First-principles data

At the MACE-MPA-0 (machine-learned potential) level, CoCuAl5 (Cm) (-1.2% uniaxial strain along [010]) shows an energy relative to the unstrained structure of 0.973 meV atom⁻¹ and an applied uniaxial stress (σ > 0 for tension) of -1.875 GPa.

According to PBE, the tin lead silicide SnPbSi6 (R3m, No. 160) (-1.5% biaxial strain in (0001), no Poisson relaxation) has an energy relative to the unstrained structure of 6.112 meV atom⁻¹ and an average in-plane normal stress (+ tensile, − compressive) of -2.719 GPa.

According to MACE-MPA-0 (machine-learned potential), ordered Zr0.5Ti0.5O2 (P2/c, No. 13) ((010) biaxial strain, ε = -1%) has an energy relative to the unstrained structure of 1.673 meV atom⁻¹ and an average in-plane normal stress (+ tensile, − compressive) of -2.013 GPa.

At the SevenNet-0 (machine-learned potential) level, Cr2SbTe (P-6m2, No. 187) (+2.4% biaxial strain in (0001), no Poisson relaxation) shows an energy relative to the unstrained structure of 7.856 meV atom⁻¹ and an average in-plane normal stress (+ tensile, − compressive) of 2.339 GPa.